Simulation summary

| Formula | Space group | Theory | Result |
|---|---|---|---|
| WAl3 | C2/m | r2SCAN meta-GGA | D(EF) 0.038 per eV per atom |
| NiIr2InB | P4/mmm | r2SCAN meta-GGA | D(EF) with spin-orbit interaction 0.26 per eV per atom |
| NbRh4Al5 | P4/mmm | r2SCAN meta-GGA | cell volume per atom 14 Å3/atom |
| Sc8Cu2Au | C2/m | r2SCAN meta-GGA | D(EF) 0.64 per eV per atom |